Calculations on RuCo2Ni2Al5 (R3m) with PBEsol yield a volume of 11.9 Å³/atom. With PET-OMAD-S+D3(BJ) (machine-learned potential), we obtain for ZrMo2S8 (P-3m1) (remark: doubtful: the cell is unstable against strain in DFT) a shear modulus (Hill average) of 10.21 GPa, a Young's modulus (Hill average) of 27.79 GPa, an elastic constant C11 of 64.22 GPa, an elastic constant C12 of 52.66 GPa, an elastic constant C13 of 20.03 GPa and an elastic constant C33 of 30.24 GPa. With PET-OMat-S+D3(BJ) (machine-learned potential), we obtain for C6H14Fe2N4O4Te2 (P-1) a lowest optical phonon at the zone centre (negative if imaginary) of 57.12 cm⁻¹. With PBEsol, we obtain for CuCd2GaS4 (Pmn2_1) an onset of strong absorption (10 per μm) of 2.349 eV, a reflectance at 589 nm of 25.69 %, a refractive index at 589 nm of 3.023, a refractive index at 193 nm of 2.275 and an extinction coefficient at 193 nm of 1.823. With OFR2, we obtain for Co4PdPt3 (P-6m2) a net moment of 1.11 μB/atom. With r2SCAN, we obtain for kotulskite (palladium monotelluride) (under +1.12% shear between [0001] and [1-100]) a density of states within about 0.2 eV of the Fermi level of 0.503 states/eV per atom, a mean Fermi velocity of 5.904 10⁵ m/s, an energy relative to the unstrained cell of 0.143 meV/atom and a shear stress of 0.185 GPa. Calculations on WNb3C2N2 (P3m1) with HSE06 yield a lowest optical phonon at the zone centre (negative if imaginary) of 116.9 cm⁻¹. Calculations on Sc3BiN (Pm-3m) (at the lattice parameters of Sc3InN) with PBEsol yield a Poisson's ratio (Hill average) of 0.288, a longitudinal speed of sound in a polycrystal of 5.356 km/s, a transverse speed of sound in a polycrystal of 2.921 km/s and an elastic Debye temperature of 375.6 K. Calculations on Ta5MoSi4 (P4/m) with PET-OMat-S (machine-learned potential) yield an energy of formation of -0.53 eV/atom. Calculations on XeCl2 (xenon dichloride) (I4/mmm) with LDA (remark: doubtful) yield a hole mass (harmonic mean over directions) of 5.868 m_e. Calculations on Ag2Al (Immm) with PBEsol yield a volume of 16.0 Å³/atom. Calculations on AgCu3Zn4 (P4/mmm) with LDA (remark: doubtful: it includes the strain energy of another functional's geometry) yield an energy of formation of -0.07 eV/atom. With optPBE-vdW, we obtain for In2SnC (P6_3/mmc) a computed band gap of 0.00 eV. Calculations on Cd2PbSe2Te (P3m1) (at the lattice parameters of Cd2HgSe2Te) with HSE06 yield a computed smallest direct gap of 1.619 eV, a hole mass (harmonic mean over directions) of 0.491 m_e and a median energy of the optical transitions of 4.629 eV. With PBEsol+DMFT, we obtain for Sr8RuPtO12 (R-3) a largest lasting moment of a d shell in the paramagnet of 1.723 μB and a largest instantaneous moment of a d shell of 2.072 μB. Calculations on Li2Y2SiS6 (Cc) with SevenNet-0 (machine-learned potential) yield a lowest optical phonon at the zone centre (negative if imaginary) of 39.00 cm⁻¹.